With DD-r2SCANH, we obtain for In2YRbCl6 [R3, #146] a theoretical band gap of 5.84 eV.

Calculations on SrPb2As2 [P-3m1] with hybrid DFT (HSE06) yield a theoretical band gap of 0.47 eV.

With HSE06+D3(BJ), we obtain for C29H23OP [Cc] (at 0.5 GPa) (remark: doubtful: the cell isn't fully relaxed) a theoretical band gap of 4.51 eV.

With WC, we obtain for ordered Mg0.5Zn0.5S [P-4m2, #115] (biaxially strained by +1.5% in the (001) plane, cell otherwise fixed) a theoretical band gap of 2.37 eV.